compound & space group & functional & result \\
\hline
Sc6Sn2As & P-62m & r2SCAN & average volume per atom 22.4 A^3/atom \\
Al3RhO6 & P-1 & r2SCAN+rVV10 & average volume per atom 9.0 A^3/atom \\
CaHfCl6 (calcium hafnium chloride) & P312, #149 & HSE06 & calculated direct gap Eg^dir 5.60 eV \\
beta-eucryptite (AlLiSiO4) & P6222, #180 & r2SCAN & magnetization M 0.00 μ_B/atom \\